Simulation summary

| formula | space group | functional | size of the spin polarisation at Fermi level [%] |
|---|---|---|---|
| Ru3O4 | P2/m | DFT (r2SCAN) | 5 |